TiRu5Si4 (P4/mmm) was studied in r2SCAN, where its elastic constant C11 equals 496 GPa, its elastic constant C12 equals 129 GPa, its elastic constant C13 equals 177 GPa, its elastic constant C33 equals 462 GPa, its elastic constant C44 equals 79.2 GPa and its elastic constant C66 equals 97.3 GPa. Ba2Ag4GaSn3 (P-4m2) was studied in r2SCAN, where its elastic constant C11 equals 89.1 GPa, its elastic constant C12 equals 25.5 GPa, its elastic constant C13 equals 45.5 GPa, its elastic constant C33 equals 79.6 GPa, its elastic constant C44 equals 21.4 GPa and its elastic constant C66 equals 17.6 GPa. Within r2SCAN, Hf5NbC5 (C2/m) is found to have an elastic constant C44 of 148 GPa, an elastic constant C55 of 161 GPa, an elastic constant C66 of 149 GPa, an elastic constant C15 of -3.9 GPa, an elastic constant C25 of 2.1 GPa and an elastic constant C35 of 2.7 GPa. Within r2SCAN+U, CoP2O7 (P-1) is found to have an elastic constant C45 of 4.6 GPa, an elastic constant C46 of 10.4 GPa and an elastic constant C56 of -5.5 GPa. Within r2SCAN, Y3Mg3PdSi2 (P-62m) is found to have an elastic constant C11 of 135 GPa, an elastic constant C12 of 35.1 GPa, an elastic constant C13 of 56.9 GPa, an elastic constant C33 of 126 GPa and an elastic constant C44 of 72.6 GPa. YNi2Al5 (Immm) was studied in r2SCAN, where its elastic constant C44 equals 58.0 GPa, its elastic constant C55 equals 75.8 GPa and its elastic constant C66 equals 86.3 GPa. Sc4NbN5 (Immm) was studied in r2SCAN, where its elastic constant C11 equals 460 GPa, its elastic constant C12 equals 117 GPa, its elastic constant C13 equals 126 GPa, its elastic constant C22 equals 497 GPa, its elastic constant C23 equals 114 GPa and its elastic constant C33 equals 466 GPa. Within r2SCAN, Rh4SbAs3 (Pm) is found to have an elastic constant C44 of 71.7 GPa, an elastic constant C55 of 70.5 GPa, an elastic constant C66 of 76.1 GPa, an elastic constant C15 of 6.6 GPa, an elastic constant C25 of 1.2 GPa and an elastic constant C35 of -9.8 GPa. Within r2SCAN, cubic pyrochlore yttrium digermanate is found to have an elastic constant C11 of 391 GPa, an elastic constant C12 of 128 GPa and an elastic constant C44 of 119 GPa. Within r2SCAN+U, BaV2(P2O7)2 (C2/c) is found to have an elastic constant C11 of 185 GPa, an elastic constant C12 of 26.7 GPa, an elastic constant C13 of 33.3 GPa, an elastic constant C22 of 130 GPa, an elastic constant C23 of 12.9 GPa and an elastic constant C33 of 115 GPa. AgZn3Al3 (P6_3/m) was studied in r2SCAN (remark: elastically unstable), where its elastic constant C11 equals 121 GPa, its elastic constant C12 equals 86.4 GPa, its elastic constant C13 equals 72.6 GPa, its elastic constant C33 equals 94.9 GPa and its elastic constant C44 equals -3.6 GPa. BaCaTe2 (C2/m) was studied in r2SCAN+rVV10, where its elastic constant C11 equals 57.1 GPa, its elastic constant C12 equals 29.2 GPa, its elastic constant C13 equals 20.9 GPa, its elastic constant C22 equals 62.3 GPa, its elastic constant C23 equals 15.7 GPa and its elastic constant C33 equals 68.9 GPa. GePN3 (P2_1) was studied in r2SCAN, where its elastic constant C46 equals -5.9 GPa. Within r2SCAN, antiperovskite Mn3RhN (Pm-3m) is found to have an elastic constant C11 of 297 GPa, an elastic constant C12 of 88.0 GPa and an elastic constant C44 of 85.6 GPa. Within r2SCAN, Ca2HfS4 (Pbam) is found to have an elastic constant C11 of 107 GPa, an elastic constant C12 of 50.5 GPa, an elastic constant C13 of 35.0 GPa, an elastic constant C22 of 81.0 GPa, an elastic constant C23 of 45.4 GPa and an elastic constant C33 of 129 GPa. Within r2SCAN, V3C2 (Cmcm) is found to have an elastic constant C44 of 157 GPa, an elastic constant C55 of 177 GPa and an elastic constant C66 of 187 GPa. Within r2SCAN+rVV10, Ca4YTe5 (I4/mmm) is found to have an elastic constant C11 of 84.4 GPa, an elastic constant C12 of 43.9 GPa, an elastic constant C13 of 13.5 GPa, an elastic constant C33 of 108 GPa, an elastic constant C44 of 20.7 GPa and an elastic constant C66 of 50.1 GPa. RuIr3O8 (Immm) was studied in r2SCAN, where its elastic constant C44 equals 30.0 GPa, its elastic constant C55 equals 120 GPa and its elastic constant C66 equals 115 GPa. VFe4Al3 (P4/mmm) was studied in r2SCAN, where its elastic constant C11 equals 262 GPa, its elastic constant C12 equals 45.5 GPa, its elastic constant C13 equals 82.8 GPa, its elastic constant C33 equals 220 GPa, its elastic constant C44 equals 134 GPa and its elastic constant C66 equals 129 GPa. Within r2SCAN, L10 MnPd (P4/mmm) is found to have an elastic constant C11 of 238 GPa, an elastic constant C12 of 56.5 GPa, an elastic constant C13 of 123 GPa, an elastic constant C33 of 218 GPa, an elastic constant C44 of 102 GPa and an elastic constant C66 of 58.3 GPa. Within r2SCAN, Ba2Pd3InGa4 (P-4m2) is found to have an elastic constant C11 of 93.0 GPa, an elastic constant C12 of 47.0 GPa, an elastic constant C13 of 63.7 GPa, an elastic constant C33 of 87.0 GPa, an elastic constant C44 of 28.7 GPa and an elastic constant C66 of 2.5 GPa. Within r2SCAN, Sr2Zn3In (Cm) is found to have an elastic constant C44 of 26.7 GPa, an elastic constant C55 of 19.9 GPa, an elastic constant C66 of 23.5 GPa, an elastic constant C15 of 2.9 GPa, an elastic constant C25 of 8.1 GPa and an elastic constant C35 of -1.0 GPa. Within r2SCAN, schafarzikite-type MgSb2O4 is found to have an elastic constant C11 of 68.8 GPa, an elastic constant C12 of 57.9 GPa, an elastic constant C13 of 32.3 GPa, an elastic constant C33 of 141 GPa, an elastic constant C44 of 29.3 GPa and an elastic constant C66 of 47.9 GPa. Within r2SCAN, Ni5GeAs (P4/mmm) is found to have an elastic constant C11 of 274 GPa, an elastic constant C12 of 129 GPa, an elastic constant C13 of 173 GPa, an elastic constant C33 of 232 GPa, an elastic constant C44 of 95.2 GPa and an elastic constant C66 of 61.8 GPa. TaNbNi (Fmmm) was studied in r2SCAN, where its elastic constant C11 equals 364 GPa, its elastic constant C12 equals 148 GPa, its elastic constant C13 equals 136 GPa, its elastic constant C22 equals 316 GPa, its elastic constant C23 equals 195 GPa and its elastic constant C33 equals 319 GPa. Within r2SCAN+U, BaSrMn2O5 (P4/mmm) is found to have an elastic constant C11 of 274 GPa, an elastic constant C12 of 129 GPa, an elastic constant C13 of 61.1 GPa, an elastic constant C33 of 186 GPa, an elastic constant C44 of 74.1 GPa and an elastic constant C66 of 131 GPa. Hf6O (P-31m) was studied in r2SCAN, where its elastic constant C11 equals 237 GPa, its elastic constant C12 equals 90.9 GPa, its elastic constant C13 equals 75.0 GPa, its elastic constant C33 equals 265 GPa, its elastic constant C44 equals 79.9 GPa and its elastic constant C15 equals 11.5 GPa. Sr2BiIrO6 (R-3) was studied in r2SCAN, where its elastic constant C11 equals 221 GPa, its elastic constant C12 equals 120 GPa, its elastic constant C13 equals 89.2 GPa, its elastic constant C33 equals 174 GPa, its elastic constant C44 equals 32.3 GPa and its elastic constant C14 equals -17.4 GPa. Y5BiSe5 (C2/m) was studied in r2SCAN+rVV10, where its elastic constant C11 equals 119 GPa, its elastic constant C12 equals 17.9 GPa, its elastic constant C13 equals 40.2 GPa, its elastic constant C22 equals 170 GPa, its elastic constant C23 equals 19.8 GPa and its elastic constant C33 equals 130 GPa. Within r2SCAN, CoPt2 (Pnma) is found to have an elastic constant C44 of 132 GPa, an elastic constant C55 of 70.2 GPa and an elastic constant C66 of 141 GPa. CaLa3Rh8 (R3m) was studied in r2SCAN, where its elastic constant C11 equals 212 GPa, its elastic constant C12 equals 112 GPa, its elastic constant C13 equals 103 GPa, its elastic constant C33 equals 222 GPa, its elastic constant C44 equals 41.1 GPa and its elastic constant C14 equals -12.3 GPa. Sc5NbRu6 (Immm) was studied in r2SCAN, where its elastic constant C11 equals 264 GPa, its elastic constant C12 equals 95.7 GPa, its elastic constant C13 equals 144 GPa, its elastic constant C22 equals 305 GPa, its elastic constant C23 equals 97.8 GPa and its elastic constant C33 equals 265 GPa.